Computed values

Formula, Space group, System, Functional, Remark, "Relaxed work of separation (both faces together, in the 1×1 cell) [J/m²]", "Rigid work of separation (both faces together, unrelaxed) [J/m²]", Peak traction (in rigid separation) [GPa], Opening at the peak traction [Å], Rigid work of separation per broken bond [eV]
RuAl, Pm-3m, "cleavage on the (210) plane, cut between atomic planes 0.67 Å apart, with Ru outermost on one side and Al on the other", r²SCAN, not checked against measurements; r2SCAN probably overstates the clean faces' magnetism, 5.38, 5.71, 36.0, 0.6, 0.51